Calculated properties

crystal, symmetry, case, experimental value, method, remark, result
ZrN, P63/mmc, -, -, r2SCAN, -, density of states within about 0.2 eV of the Fermi level 0.305 states/eV per atom; mean Fermi velocity 6.288 10⁵ m/s
B4 Hf3 V1, Pm, -, -, PBEsol, -, density of states within about 0.2 eV of the Fermi level 0.472 states/eV per atom
Sb2 Sr1 Zn2, P-4m2, -, -, LDA, doubtful, density of states within about 0.2 eV of the Fermi level 0.336 states/eV per atom
In1 Nd1 Sr2, Fm-3m, -, -, PBE, -, density of states within about 0.2 eV of the Fermi level 2.348 states/eV per atom; mean Fermi velocity 1.061 10⁵ m/s; spin polarisation near the Fermi level 71.11 %; largest spin moment on one atom 3.458 μB
L12 MnPt3, -, at a pressure of 3 GPa, "MnPt3 (Cu3Au type, Pm-3m) at ambient pressure: ordered moment = 3.64 μB (for Mn, ordered state)", LDA, -, density of states within about 0.2 eV of the Fermi level 0.901 states/eV per atom; mean Fermi velocity 3.783 10⁵ m/s; spin polarisation near the Fermi level 39.47 %; largest spin moment on one atom 3.423 μB
Ca1 Pt5, P6/mmm, -, -, BLYP, -, density of states within about 0.2 eV of the Fermi level 0.574 states/eV per atom
Mo3 Ni1, Pm-3m, -, -, PBE, -, density of states within about 0.2 eV of the Fermi level 0.814 states/eV per atom; mean Fermi velocity 5.212 10⁵ m/s; shear modulus (Hill average) 74.44 GPa; Young's modulus (Hill average) 202.5 GPa; elastic constant C11 282.1 GPa; elastic constant C12 220.5 GPa
Cu2 Ir2 Ni1 Ru3, C222, -, -, WC, -, density of states within about 0.2 eV of the Fermi level 1.199 states/eV per atom
rock salt NbC, Fm-3m, -, -, PBE, -, density of states within about 0.2 eV of the Fermi level 0.361 states/eV per atom; mean Fermi velocity 8.208 10⁵ m/s
W3Ge2Si4, Fmm2, +1.6% biaxial strain in the (010) plane, -, r2SCAN, doubtful, density of states within about 0.2 eV of the Fermi level 0.104 states/eV per atom
C2 Ge2 Pb1 Si3, Cmm2, -2% uniaxial deformation along [001], -, r2SCAN, -, "density of states within about 0.2 eV of the Fermi level 0.254 states/eV per atom; energy relative to the unstrained cell 2.558 meV/atom; uniaxial stress, positive in tension -2.506 GPa"
C4 Hf2 Nb1 Ta1, C2/m, (001) in-plane biaxial strain of -1.5%, -, r2SCAN, -, "density of states within about 0.2 eV of the Fermi level 0.271 states/eV per atom; energy relative to the unstrained cell 11.45 meV/atom; mean in-plane stress, positive in tension -10.63 GPa"